{"formula": "(100)-oriented tetragonal Sr2Ca2SbBiO surface", "sg": "I4mm", "case": "film 9.5 angstroms in thickness", "xc": "r²SCAN", "ionization potential [eV]": 2.70}
{"formula": "rhombohedral CdHg3Zn3Te7", "sg": "R3m", "case": "neutral Hg on the Zn site (site 3 of 3), 42-atom host supercell", "xc": "r2SCAN+D3(BJ)", "calculated widest gap near the Fermi level [eV]": 0.351, "calculated gap between filled and empty levels [eV]": 0.351}